Calculated properties

cubic molybdenum (Im-3m, no. 229), substitutional Sc on the Mo site at the 1/2⟨111⟩ edge dislocation, Burgers vector b = 1/2⟨111⟩, ξ = ⟨112⟩, glide on (110), linear defect density of 1 per 7.7 Å
functional: PBEsol
d_NN(Sc) in the bulk: 2.75 Å
Löwdin atomic charge on Sc (bulk): 0.14 e